{"formula": "InAlP2", "sg": "Pmn21", "xc": "a search for surface states (r²SCAN)", "remark": "may differ on a face or cut of like energy", "calculated band gap narrowing due to unoccupied surface states [eV]": 0.15, "calculated band gap narrowing due to occupied surface states [eV]": 0.00, "calculated combined extension of occupied and unoccupied surface states into the gap [eV]": 0.15}